CoNi₂Si₆ [Immm]; DFT (r2SCAN); shear modulus μ: 90 GPa; modulus of elasticity: 233 GPa
CaY₆Mn₅O₁₈ [P2₁]; r2SCAN+U; shear modulus μ: 69 GPa; modulus of elasticity: 181 GPa
Zn₂InO₂(BO₃) [Pbam]; DFT (r2SCAN); shear modulus μ: 60 GPa; modulus of elasticity: 161 GPa
Ge₃Nb₃O₁₄ [P1̄]; DFT (r2SCAN); shear modulus μ: 73 GPa; modulus of elasticity: 189 GPa
LuTa₃O₉ [Pmc2₁]; DFT (r2SCAN); shear modulus μ: 81 GPa; modulus of elasticity: 201 GPa
Ca₂Th₂AsSe₃ [I4/mmm]; r2SCAN+rVV10; shear modulus μ: 44 GPa; modulus of elasticity: 111 GPa
Zr₁₄O₃N₁₃ [Pm]; DFT-PBEsol; shear modulus μ: 130 GPa; modulus of elasticity: 326 GPa
Gd2NH [R-3m]; DFT (r2SCAN); shear modulus μ: 32 GPa; modulus of elasticity: 87 GPa
SnGeSi8 [Cm]; DFT (r2SCAN); shear modulus μ: 61 GPa; modulus of elasticity: 148 GPa
Li3FeN2 [Ibam]; DFT (r2SCAN); shear modulus μ: 76 GPa; modulus of elasticity: 179 GPa
HfZrO4 [P212121]; DFT (r2SCAN); shear modulus μ: 101 GPa; modulus of elasticity: 262 GPa
BaNiO₂ [Cmcm]; DFT (r2SCAN); shear modulus μ: 31 GPa; modulus of elasticity: 82 GPa
orthorhombic tungsten(IV) oxide [Pnma]; DFT (r2SCAN); shear modulus μ: 136 GPa; modulus of elasticity: 343 GPa
Be2ZnP6 [P-1]; DFT (r2SCAN); shear modulus μ: 63 GPa; modulus of elasticity: 152 GPa
bismuth scandium oxide [R3̄]; DFT (r2SCAN); shear modulus μ: 28 GPa; modulus of elasticity: 67 GPa
Ca₄Hf₃TiO₁₂ [R3̄]; DFT (r2SCAN); shear modulus μ: 65 GPa; modulus of elasticity: 170 GPa
VPt₄Ag₃ [R3̄m]; DFT (r2SCAN); shear modulus μ: 61 GPa; modulus of elasticity: 164 GPa
RaSiO3 [C2/c]; DFT (r2SCAN); shear modulus μ: 30 GPa; modulus of elasticity: 77 GPa
Gd₃NSe₃ [Pnma]; r2SCAN+rVV10; shear modulus μ: 34 GPa; modulus of elasticity: 87 GPa
SrLaCuS3 [Pnma]; DFT (r2SCAN); shear modulus μ: 37 GPa; modulus of elasticity: 94 GPa
FeBi₂ [I4/mcm]; DFT (r2SCAN); shear modulus μ: 19 GPa; modulus of elasticity: 52 GPa
γ-P3N5 [Imm2]; r2SCAN+rVV10; shear modulus μ: 134 GPa; modulus of elasticity: 310 GPa
CaMg₃In₂ [C2/m]; r2SCAN+rVV10; shear modulus μ: 23 GPa; modulus of elasticity: 57 GPa
KTi₃N₄ [R3̄m]; DFT (r2SCAN); shear modulus μ: 118 GPa; modulus of elasticity: 291 GPa
Os₃IrSi₄ [R3]; DFT (r2SCAN); shear modulus μ: 35 GPa; modulus of elasticity: 99 GPa
Ti₈N₇ [C2/m]; DFT (r2SCAN); shear modulus μ: 170 GPa; modulus of elasticity: 419 GPa
La₂BeAl₂O₇ [P4̄2₁m]; DFT (r2SCAN); shear modulus μ: 62 GPa; modulus of elasticity: 161 GPa
KYTiSnO₆ [P2₁/c]; r2SCAN+rVV10; shear modulus μ: 55 GPa; modulus of elasticity: 143 GPa
Zn₂InAsTe₂ [P3m1]; r2SCAN+rVV10; shear modulus μ: 26 GPa; modulus of elasticity: 67 GPa
YTeBr [Pnma]; r2SCAN+rVV10; shear modulus μ: 19 GPa; modulus of elasticity: 49 GPa
RbMnZnAs2 [I-4m2]; DFT (r2SCAN); shear modulus μ: 20 GPa; modulus of elasticity: 49 GPa
Ba₂PtO₃ [Immm]; r2SCAN+rVV10; shear modulus μ: 51 GPa; modulus of elasticity: 133 GPa